crystal & space group & system & method & remark & result \\
\hline
USi3 & Pm-3m, cubic & +1.5% biaxial strain in the (001) plane & HSE06 & doubtful: the cells may be in different spin or electronic states, so their differences needn't come from the stated change & DOS within ~0.2 eV of E_F 0.461 states/eV per atom; mean magnitude of the group velocity on the Fermi surface 5.394 10⁵ m/s; energy difference ΔE with respect to the unstrained lattice 3.100 meV atom⁻¹; mean in-plane stress (negative in compression) 1.193 GPa \\
Hf2Co6C & Fm-3m, cubic & spins alternating (111) planes & PBEsol & - & density 11.89 g/cm³; mean nearest-neighbour (NN) spacing 2.048 Å \\